Simulation summary

When an isolated Mo adatom on Mo(110) with in-surface Pd at a concentration of 1/4 ML is calculated with r2SCAN+rVV10 (remark: the added element's arrangement is assumed), the distance to the closest Mo atom at the energetically most favorable site is 2.32 Å, the elevation above the unadsorbed surface's outermost atom at the energetically lowest site is 1.68 Å, the net atomic charge from Bader analysis at the most stable site is 0.02 e and the abs(m_s) of the adatom from Hirshfeld partitioning, lowest-energy adsorption site is 0.00 Bohr magnetons.